Relaxed structures from a DFT study of a free-standing 0.59 nm diameter [2-1-10] nanowire of NbSi2 (P6222); 9 atoms per repeat

They can include metastable forms, forms that only their symmetry keeps from distorting, and reference structures, such as a clean host or a free molecule. Many lattices were held, and may come from another functional.

A wire (3 Nb and 6 Si atoms), relaxed in PBEsol:
9
Lattice="4.8062 0 0 0 16.9 0 0 -8.45 14.6358" pbc="T F F"
Si 1.335 6.656 5.817
Si 1.537 4.374 6.213
Si 3.96 3.261 6.328
Nb 1.636 1.975 6.796
Nb 3.776 5.808 6.882
Si 1.431 6.086 8.136
Si 4.443 1.947 8.336
Nb 2.403 3.556 8.598
Si 4.773 4.362 8.756

A wire (3 Nb and 6 Si atoms, spin-polarized), relaxed in r2SCAN:
9
Lattice="4.8062 0 0 0 16.9 0 0 -8.45 14.6358" pbc="T F F"
Si 1.339 6.648 5.796
Si 1.525 4.381 6.226
Si 3.963 3.266 6.344
Nb 1.633 1.971 6.772
Nb 3.775 5.818 6.895
Si 1.411 6.099 8.128
Si 4.458 1.938 8.341
Nb 2.408 3.548 8.605
Si 4.781 4.357 8.755
